DD-PBE0 on HSE06 geometries gives a Sn-vacancy complex in cubic diamond (C) (charge 0, spin 1, about D3d symmetry, nucleus: C with 4 C at 1.52 to 1.55 Å, 2.4 Å from the atom with the most spin, mean of 12 alike) an isotropic ¹³C hyperfine coupling constant of 4.59 MHz, a b(¹³C) (where A∥ = a + 2b) of 1.18 MHz and an integrated spin magnetization in the atom's Voronoi volume of 0.016 electrons.

PBEsol on HSE06 geometries predicts that the complex formed by Ge on the Si site and O on the C site in 4H-SiC (4H polytype, charge +1, spin 1/2, on the hexagonal site of C and the quasi-cubic site of Si, about Cs symmetry, nucleus: C with 4 Si at 1.87 to 1.89 Å, 4.64 Å from the atom with the most spin) has an isotropic ¹³C hyperfine coupling constant of 18.1 MHz, a b(¹³C) (where A∥ = a + 2b) of 1.73 MHz and an integrated spin magnetization in the atom's Voronoi volume of 0.019 electrons.